Simulation summary

We ran PBE0-D3(BJ)//ωB97X-D3(BJ) on the gas-phase oxidative addition Ir(acac)(cod) + HI → IrH(acac)(cod)I (acac: acetylacetonate, cod: 1,5-cyclooctadiene) (remark: the same calculation in ωB97M-V missed its lab check on activation energies) and found that its activation enthalpy at 298 K relative to the separated reactants on the singlet surface is -30.4 kJ mol⁻¹. We ran PBE0-D3(BJ) on the gas-phase reaction Ge(iPr)4 → GeH(iPr)3 + propene (remark: not checked against measurements) and found that its ΔH^‡(298 K), single step is 368.6 kJ mol⁻¹ and its activation entropy ΔS‡ at T = 298 K and p = 1 bar for a single step is 14 J/(mol K). When the gas-phase reaction Ir(dmap)3 + H2O → Ir(OH)(dmap)2 + Hdmap (dmap: 1-dimethylamino-2-propoxo) is calculated with ωB97M(2)//PBE0-D3(BJ) (remark: not checked against measurements; the saddle lies below the separated products; the barrier from the reactants' complex may be much higher), the Δ‡H (one step, 298 K, from separated reactants) is 14.4 kJ mol⁻¹. We ran ωB97M-V//PBE0-D3(BJ) on the gas-phase reaction Zn(iPr)2 + HF → Zn(iPr)F + C3H8 (remark: not checked against measurements; the barrier from the reactants' complex may be much higher) and found that its Δ‡H (one step, 298 K, from separated reactants) is 31.1 kJ mol⁻¹, its single-step activation free energy from separated reactants at 298 K and 1 bar is 71 kJ mol⁻¹, its single-step activation free energy from separated reactants at 500 K and 1 bar is 100 kJ mol⁻¹ and its single-step activation free energy from separated reactants at 700 K and 1 bar is 129 kJ mol⁻¹.